When Mn2Co (space group Imma) is calculated with r²SCAN, the ρλ figure of merit along the worst transport axis is 48.3 ×10⁻¹⁶ Ω m² and the spin polarisation of the current is 10 %.
When SrMgZn10 (space group Pmmm) is calculated with r²SCAN, the V_zz(Mg) is 1.01 ×10²¹ V/m², the quadrupole asymmetry parameter for magnesium is 0.23, the size of the Mg NMR quadrupolar coupling C_Q is 4.87 MHz and the Mg NQR frequency ν_NQR (highest line) is 1.45 MHz.
When K4Na2BiP (space group P-6m2) is calculated with r2SCAN+rVV10, the hole effective mass m_h* in the (001) plane is 1.3 mₑ.
We ran r2SCAN+rVV10 on Hg5TeSe4 (space group P3m1) and found that its average QTAIM charge of Hg is 0.38 e, its average QTAIM charge of Te is -0.16 e and its average QTAIM charge of Se is -0.44 e.